{"compound": "O-deficient site (V_O) with added N close to the a-ZrO2/a-Al2O3 interface", "system": "0.1 Å into the a-Al2O3 from interface 1", "method": "DFT-HSE06", "remark": "one site in one model; this method missed its lab check", "one third of the trace of the 14N hyperfine tensor A, atom with the most spin, charge state +2 [MHz]": 28.1}
{"compound": "V_O–N pair near the monoclinic HfO2(001)/amorphous SiO2 heterointerface", "system": "within monoclinic HfO2, 5.9 Å away from interface no. 1", "method": "DFT-HSE06", "remark": "one site in one model; this method missed its lab check", "one third of the trace of the 14N hyperfine tensor A, atom with the most spin, charge state +3 [MHz]": 22.8}
{"compound": "•N≡Ga3 dangling bond with an added F, near the interface of Al2SiO5 on GaN(0001)", "system": "d = 1.2 Å into GaN, interface 2: N-polar GaN(000-1)/Al2SiO5", "method": "DFT-HSE06", "remark": "one site in one model; the passivant doesn't stay bonded at the defect; the defect moves or rebonds away from this site; its depth differs with its charge; this method missed its lab check", "one third of the trace of the 14N hyperfine tensor A, atom with the most spin, charge state -1 [MHz]": 36.5}
{"compound": "O-site N near the a-SiO2/a-InGaZnO4 interface", "system": "3.0 Å deep in the a-InGaZnO4 layer measured from interface 1, bonded to 1 Ga, 1 In and 2 Zn", "method": "DFT-HSE06", "remark": "one site in one model; this method missed its lab check", "one third of the trace of the 14N hyperfine tensor A, atom with the most spin, charge state +4 [MHz]": 39.0}